Computed values

Sn2 Sr1 Te3 in P-3m1 | LDA | heat of formation -0.78 eV/atom
C2 Zr3 in P4/mbm | LDA | density of electronic states g(E) within roughly 0.2 eV on either side of the Fermi level 0.577 states/eV per atom
chalcopyrite LiInSe2 in I-42d | LDA | calculated VBM–CBM gap 1.51 eV [experimental value: LiInSe2 (Pna21): band gap = 2.83 eV (298 K)]
L10 NbIr, -2.4% biaxial strain parallel to (100) | PBEsol+DMFT | largest local d moment surviving at long times in the paramagnet 0.073 μB | max. instantaneous d moment 1.711 μB | quasiparticle mass renormalization 1.073